Calculated properties

Crystal; System; Theory; Remark; Result
α-cristobalite SiO2(101) with 4.9 single silanols per nm²; "reaction O-SiH(NMe2)2* + O3 → O-SiH(NMe2)(NMeCH2-OOOH)* (oxidant's insertion; following O-H* + SiH(NMe2)3 → O-SiH(NMe2)2* + HNMe2; the grafted Si is bonded to one O of the surface), 1.63 nm² cell"; RPBE//r2SCAN+rVV10; "not checked against measurements; an electron probably moves on adsorption; the surface has already gained unpaired spins"; E_ads of the unreacted molecule (negative = bound) -0.14 eV
Si(111) capped by a monolayer of F, one on each topmost Si; etch step (*Si)3Si• + CH2F2(g) → (*Si)3SiF + CH2F(g) (the dangling bond taking F from CH2F2), surface area of 1.15 nm² per cell; HSE06-D3(BJ)//r2SCAN+rVV10 with a CCSD(T) cluster correction; not checked against measurements; "adsorption energy E_ads prior to reaction, with negative values for exothermic adsorption -0.21 eV; E_rxn, isolated reactants to isolated products -0.50 eV; ΔE from separated reactants to adsorbed products, prior to desorption -0.59 eV; E_des of the gaseous product 0.09 eV"